orthorhombic titanium tungsten cobalt germanide (Ti₂WCo₃Ge₃) [Amm2, orthorhombic] / HSE06 / net magnetic moment: 0.33 μB per atom
rhombohedral Sb₂Te₃, Se_{Sb} defect, 1 of 14 replaced / r2SCAN+D3(BJ)-ATM+SOC (remark: doubtful: it includes the strain energy of another functional's geometry) / substitution energy: 1.18 eV